Simulation summary

- Y3Sc2AlN6 in P3m1, no. 156, under uniaxial strain of -2.4% in the [11-20] direction: PET-OMat-S (machine-learned potential) ΔE vs. the undeformed cell 6.090 meV per atom, uniaxial stress σ (positive in tension) -6.607 GPa
- ordered In0.5Al0.5N in I-42d, no. 122, +2.4% equibiaxial strain in (001): MACE-MPA-0+D3(BJ) (machine-learned potential) ΔE vs. the undeformed cell 7.155 meV per atom, ⟨σ_∥⟩ (tension positive) 3.651 GPa
- CdZn5S6 in Cm, no. 8, +1.6% equibiaxial strain in (100): PET-OMat-S (machine-learned potential) ΔE vs. the undeformed cell 3.835 meV per atom, ⟨σ_∥⟩ (tension positive) 1.791 GPa
- K2NaAlF6 in Fm-3m, no. 225, +1% equibiaxial strain in (110): PET-OMat-S (machine-learned potential) ΔE vs. the undeformed cell 0.766 meV per atom, ⟨σ_∥⟩ (tension positive) 0.845 GPa
- ordered In0.875Al0.125As in Pmm2, no. 25, +4.5% equibiaxial strain in (001): DFT (PBEsol) ΔE vs. the undeformed cell 22.96 meV per atom, ⟨σ_∥⟩ (tension positive) 2.909 GPa
- Mn3Co6Ga2Si in I4/mmm, -1% biaxial strain in the (001) plane: MACE-MPA-0 (machine-learned potential) ΔE vs. the undeformed cell 1.415 meV per atom, ⟨σ_∥⟩ (tension positive) -1.924 GPa
- Ca2AlTaO6 in I4/m, no. 87, under uniaxial strain of -3% in the [100] direction: SevenNet-l3i5 (machine-learned potential) ΔE vs. the undeformed cell 7.261 meV per atom, uniaxial stress σ (positive in tension) -6.762 GPa
- Mg2H2GeO5 in Imm2, +1.5% shear strain between [010] and [001]: DFT (PBEsol) ΔE vs. the undeformed cell 0.099 meV per atom, shear stress 0.165 GPa